film of LaTe(100) [Fm$\bar{3}$m] on PbBrF(001) [P4/nmm]
functional: r²SCAN+rVV10
shortest interatomic distance across the interface: 3.27 Å
interface dipole potential step ΔV: -1.16 eV

GaSb/In0.5625Al0.0625Ga0.375As on In0.5625Al0.0625Ga0.375As(001)
functional: HSE06 with spin–orbit coupling
conduction band lineup (In$_{0.5625}$Al$_{0.0625}$Ga$_{0.375}$As measured from GaSb): -0.834 eV
valence band lineup (GaSb measured from In$_{0.5625}$Al$_{0.0625}$Ga$_{0.375}$As): 0.867 eV
calculated band gap of GaSb: 0.653 eV
calculated band gap of In$_{0.5625}$Al$_{0.0625}$Ga$_{0.375}$As: 0.686 eV

Te$_2$O$_5$(001) [P2$_1$] grown on La$_2$O$_3$(0001) [P$\bar{3}$m1]
functional: r²SCAN+rVV10 with HSE06 band edges
valence band lineup (Te$_2$O$_5$ measured from La$_2$O$_3$): -1.13 eV
conduction band lineup (Te$_2$O$_5$ measured from La$_2$O$_3$): -3.07 eV

film of Zr$_9$S$_2$(110) [I4$_1$/amd] on Na$_2$Se(110) [Fm$\bar{3}$m]
functional: r²SCAN+rVV10
shortest interatomic distance across the interface: 2.71 Å
interface dipole potential step ΔV: 0.925 eV

BeTe(001)/Ga interface
functional: r²SCAN with HSE06 band edges
remark: this method failed a lab check: a barrier's change between two contacts on one III–V crystal; this method failed a lab check: a barrier's change between two nitrides or other such compounds on Si or Ge
φ$_{Bn}$: 1.64 eV
φ$_{Bp}$: 0.766 eV

1L-HfSe$_2$/1L-W$_{0.25}$Mo$_{0.75}$Se$_2$
functional: r²SCAN+rVV10 with HSE06 band edges
remark: this method failed a lab check: barrier for holes
valence band lineup (W0.25Mo0.75Se2 measured from HfSe2): 0.318 eV

film of Nb$_3$Se$_4$(10$\bar{1}$0) [P6$_3$/m] on Ag(110) [Fm$\bar{3}$m]
functional: r²SCAN+rVV10
interface separation energy: 1.20 J/m²
shortest interatomic distance across the interface: 2.55 Å
work function difference (Nb$_3$Se$_4$ minus Ag): -0.572 eV

MoTe2 on WTeSe
functional: r²SCAN+rVV10 with HSE06 band edges
remark: this method failed a lab check: barrier for holes
valence band lineup (WTeSe measured from MoTe$_2$): -0.279 eV

P6422 TaSi2(0001) on P212121 BaSiO3(001)
functional: r²SCAN+rVV10
remark: this method failed a lab check: work of separation
interface separation energy: 0.851 J/m²

F-43m BN(110) on P63/mmc MoTe2(0001)
functional: r²SCAN+rVV10 with HSE06 band edges
valence band lineup (BN measured from MoTe$_2$): -2.78 eV
conduction band lineup (BN measured from MoTe$_2$): 1.80 eV

InSb(110) [F$\bar{4}$3m] grown on LaInO$_3$(100) [Pnma]
functional: r²SCAN+rVV10 with HSE06 band edges
valence band lineup (InSb measured from LaInO$_3$): 2.79 eV
conduction band lineup (InSb measured from LaInO$_3$): -1.34 eV

Ga0.25In0.75As/InAs heterojunction, coherently strained to (110)-oriented Ga0.25In0.75As
functional: HSE06 with spin–orbit coupling
conduction band lineup (InAs measured from Ga0.25In0.75As): 0.0263 eV
valence band lineup (Ga0.25In0.75As measured from InAs): -0.0844 eV
calculated band gap of Ga0.25In0.75As: 0.421 eV
calculated band gap of InAs: 0.362 eV

film of Nb$_3$Au(100) [Pm$\bar{3}$n] on CaMnO$_3$(010) [Pnma]
functional: r²SCAN+rVV10
shortest interatomic distance across the interface: 2.06 Å
interface dipole potential step ΔV: -2.17 eV

film of NdZn(111) [Pm$\bar{3}$m] on Ba$_5$Nb$_4$O$_{15}$(0001) [P$\bar{3}$m1]
functional: r²SCAN+rVV10
shortest interatomic distance across the interface: 2.29 Å
interface dipole potential step ΔV: 1.50 eV

Fd-3m Ge(110) on Pnma SrSnO3(001), fit 2
functional: r²SCAN+rVV10 with HSE06 band edges
valence band lineup (Ge measured from SrSnO$_3$): 2.96 eV
conduction band lineup (Ge measured from SrSnO$_3$): 0.0608 eV

Pnma Cs2S(100) on Fd-3m Si(100)
functional: r²SCAN+rVV10
interface separation energy: 0.882 J/m²
shortest interatomic distance across the interface: 2.18 Å
interface dipole potential step ΔV: -3.52 eV

film of SiSe$_2$(010) [Ibam] on Ge(110) [Fd$\bar{3}$m], fit 2
functional: r²SCAN+rVV10
interface separation energy: 0.143 J/m²
shortest interatomic distance across the interface: 3.23 Å
interface dipole potential step ΔV: -0.466 eV

film of V$_3$S(110) [I$\bar{4}$2m] on SrSi$_6$N$_8$(100) [Imm2]
functional: r²SCAN+rVV10
shortest interatomic distance across the interface: 1.93 Å
interface dipole potential step ΔV: -1.09 eV

P(010) [Cmce] grown on NaF(100) [Fm$\bar{3}$m]
functional: r²SCAN+rVV10 with HSE06 band edges
valence band lineup (P measured from NaF): 3.90 eV
conduction band lineup (P measured from NaF): -4.54 eV

amorphous SiO2 on 4H-SiC
functional: r²SCAN
remark: a learned potential made the glass
gate dielectric density: 2.31 g/cm³
electronic dielectric constant of the gate insulator: 2.18

MgI$_2$(0001) [P$\bar{3}$m1] grown on CdS(0001)A [P6$_3$mc]
functional: r²SCAN+rVV10 with HSE06 band edges
valence band lineup (MgI$_2$ measured from CdS): -1.15 eV
conduction band lineup (MgI$_2$ measured from CdS): 0.795 eV

YN(100) [Fm$\bar{3}$m] covered by Nb$_2$Se$_3$(10$\bar{1}$) [P2$_1$/m]
functional: r²SCAN+rVV10 with HSE06 band edges
remark: this method failed a lab check: a barrier's change between two metals on one substrate
φ$_{Bn}$: 0.637 eV
φ$_{Bp}$: 0.427 eV

interface between BeNi and a-HfO$_2$
functional: r²SCAN
remark: a learned potential made the glass
work function of the separated electrode: 4.24 eV
unrelaxed work of separation: 2.75 J/m²

R-3 Zn2SiO4(21-31) on R-3m SnSb2Te4(0001)
functional: r²SCAN+rVV10
interface separation energy: 0.446 J/m²
shortest interatomic distance across the interface: 2.65 Å
interface dipole potential step ΔV: 0.984 eV

film of Cu(111) [Fm$\bar{3}$m] on Rb$_2$O(111) [Fm$\bar{3}$m]
functional: r²SCAN+rVV10
shortest interatomic distance across the interface: 3.24 Å
interface dipole potential step ΔV: 3.09 eV

film of Bi$_2$MgO$_6$(100) [P4$_2$/mnm] on ZrO$_2$(100) [Pca2$_1$]
functional: r²SCAN+rVV10
shortest interatomic distance across the interface: 2.12 Å
interface dipole potential step ΔV: -0.105 eV

film of SrSn(010) [Cmcm] on Cr(100) [Im$\bar{3}$m]
functional: r²SCAN+rVV10
interface separation energy: 1.31 J/m²
shortest interatomic distance across the interface: 2.70 Å
work function difference (SrSn minus Cr): -1.76 eV

P63/mmc Os(10-10) on P-6m2 WC(10-10)
functional: r²SCAN+rVV10
interface separation energy: 5.74 J/m²
shortest interatomic distance across the interface: 1.92 Å
work function difference (Os minus WC): -0.413 eV

Fm-3m VN(100) on P21/m ZrS3(001)
functional: r²SCAN+rVV10
shortest interatomic distance across the interface: 2.73 Å
interface dipole potential step ΔV: -0.990 eV

film of Au(111) [Fm$\bar{3}$m] on Ba$_4$As$_2$O(001) [I4/mmm]
functional: r²SCAN+rVV10
shortest interatomic distance across the interface: 2.49 Å
interface dipole potential step ΔV: 2.30 eV

BeTe(110) [F$\bar{4}$3m] grown on Sb$_2$AsS$_2$(20$\bar{1}$) [C2/m]
functional: r²SCAN+rVV10 with HSE06 band edges
valence band lineup (BeTe measured from Sb$_2$AsS$_2$): -1.21 eV
conduction band lineup (BeTe measured from Sb$_2$AsS$_2$): 0.564 eV

GaAs(001)/ZrSi$_2$ interface
functional: r²SCAN with HSE06 band edges
remark: this method failed a lab check: a barrier's change between two contacts on one III–V crystal; this method failed a lab check: a barrier's change between two nitrides or other such compounds on Si or Ge
φ$_{Bn}$: 0.614 eV
φ$_{Bp}$: 0.612 eV